Computed values

lanthanum manganese selenide (LaMn4Se8) (space group R-3m), neutral selenium vacancy defect (site 2 of 2), 26-atom cell, from the pure elements by SOGGA (remark: doubtful: it includes the strain energy of another functional's geometry) => defect formation enthalpy ΔHf 1.54 eV
ordered Mg0.5Zn0.5Ag (space group Fm-3m), gallium on the magnesium site, 1 in 8 by GGA-PBEsol => energy of substitution 0.52 eV
Nb3V2C2N3 (space group P3m1), neutral vanadium vacancy defect (next to 3 C and 3 N), 40-atom cell, from the pure elements by GGA-PBEsol => defect formation enthalpy ΔHf 4.50 eV
In4NP3 (space group Pmm2), neutral antisite phosphorus on the indium sublattice (next to 1 N), 32-atom cell, from the pure elements by GGA-PBEsol => defect formation enthalpy ΔHf 1.28 eV